Calculated properties

the elementary step Ir(cyclo[C(CH<sub>2</sub>CH<sub>2</sub>)CHCHCHCH])(CHD)* → Ir(CHD)* + cyclo[C(CH<sub>2</sub>CH<sub>2</sub>)CHCHCHCH]* over Ir(100) (chd: 1,3-cyclohexadiene) was studied in optB88-vdW//rev-vdW-DF2 (remark: this method puts whole depositions too far uphill; an adsorbate's ring lies on the surface, and has nearly left its metal), where its reaction energy with each species adsorbed separately equals -0.52 eV.
Within RPBE//rev-vdW-DF2, the transfer of one hydrogen atom from HCOOH* to the surface, leaving COOH*, on Rh(211) initially covered with 1.7 Cp rings/nm² (1.78 nm² surface supercell) (remark: not checked against measurements; the search may have missed a lower arrangement of the layer) is found to have a reaction energy with each species adsorbed separately of -0.78 eV.